Simulation summary

- bare monoclinic HfO2(-111), one impact of a neutral 5 eV Cl atom, incident along the normal, on a line that passes 0.80 Å from O 1.2 Å below the top and 1.59 Å from Hf 1.2 Å below the top, slab at 0 K, depths below the host's highest atom, negative above it: r2SCAN molecular dynamics (remark: one trajectory, not a mean) r(projectile–nearest atom) at t = 1.3 fs 3.73 Å, r(projectile–nearest atom) at t = 13.1 fs 3.24 Å, r(projectile–nearest atom) at t = 24.7 fs 2.79 Å, r(projectile–nearest atom) at t = 36.2 fs 2.42 Å, r(projectile–nearest atom) at t = 52.1 fs 2.10 Å, r(projectile–nearest atom) at t = 59.9 fs 2.08 Å
- Si(111), with one CH3 on each top Si atom, one impact of a neutral 25 eV Ar atom, incident along the normal, aimed at a point 0.1 Å from the highest Si atom, on a line that passes 0.96 Å from H 2.3 Å above the top and 0.99 Å from H 2.3 Å above the top, slab at 0 K, depths below the host's highest atom, negative above it: r2SCAN molecular dynamics (remark: one trajectory, not a mean) r(projectile–nearest atom) at t = 1.2 fs 3.17 Å, r(projectile–nearest atom) at t = 7.1 fs 2.56 Å, r(projectile–nearest atom) at t = 13.1 fs 2.03 Å, r(projectile–nearest atom) at t = 19.8 fs 1.73 Å, r(projectile–nearest atom) at t = 31.5 fs 1.74 Å, r(projectile–nearest atom) at t = 72.1 fs 2.44 Å